{"formula": "ordered Ta1.5Nb1.5CN2", "sg": "Cm", "xc": "DFT-PBE", "mean distance from Ta to its 3 nearest neighbours [Å]": 2.144, "mean distance from Nb to its 3 nearest neighbours [Å]": 2.148}
{"formula": "Ta4CN", "sg": "P2_1/m", "xc": "DFT (r2SCAN)", "mean distance from Ta to its 3 nearest neighbours [Å]": 2.179}